First-principles data

Within PBE, Ag1 Cu2 In1 [No. 216] is found to have a heat of formation of 0.07 eV/atom. Na2 Nb1 O6 Ta1 [No. 146] was studied in PBE, where its V/N equals 12.3 Å3/atom. Within PBEsol, C1 Ge1 Si6 [No. 6] (biaxially strained by +3% in the (010) plane) is found to have a cell parameter a of 6.570 Å, a b-axis length of 3.586 Å, a cell parameter along the c axis of 6.593 Å, a calculated density of 2.867 g/cm3, a ⟨dNN⟩ of 2.178 Å and a shortest bond length from C to its first coordination sphere of 2.027 Å. TaNbO5 [Pm] was studied in PBE, where its shortest bond length from O to its first coordination sphere equals 1.875 Å and its longest O bond length in the first coordination shell equals 2.186 Å. Ba3 Hf1 O9 Sn2 [No. 65] was studied in PBE, where its electron effective mass equals 0.27 m_0. Within r²SCAN, a free-standing 2D crystal of Ga1 Se1 (uniaxially strained by +1% along a shortest lattice vector) is found to have a direction-averaged hole mass mh (harmonic mean) of 2.699 m_0, an energy relative to the unstrained structure of 0.647 meV per atom and a uniaxial stress (tension positive) of 0.748 N/m. Within revPBE, Co3 Cu2 Pd1 [No. 156] is found to have a DOS within ~0.2 eV of EF of 0.821 states/eV per atom, a degree of spin polarisation around EF of -59.98 % and a max. atomic spin moment ms of 1.800 Bohr magnetons. Within PET-OMat-S (machine-learned potential), Ge1 Pt6 Si2 [No. 189] (under uniaxial strain of -1% in the [11-20] direction) is found to have a V/N of 15.3 Å3/atom.